Q: What does r2SCAN+rVV10 give for (001)-oriented m-Hf0.5Zr0.5O2 (P21/c) between two molybdenum (110) electrodes shorted to each other (8 cation planes thick, ordered alloy, clamped to the polar phase's lattice, twofold axis a along the polar phase's long axis, bcc Mo strained to fit the film, abrupt single-domain model, at the narrower of its two interfaces) (remark: not checked against measurements)?
A: The areal number density of film O to electrode Mo contacts is 13.9 per nm², the minimum O(film)–Mo(electrode) interatomic distance d_min is 2.08 Å, the average O(film)–Mo(electrode) contact distance is 2.20 Å, the areal number density of film Hf to electrode Mo contacts is 15.1 per nm², the minimum Hf(film)–Mo(electrode) interatomic distance d_min is 2.83 Å and the average Hf(film)–Mo(electrode) contact distance is 3.36 Å.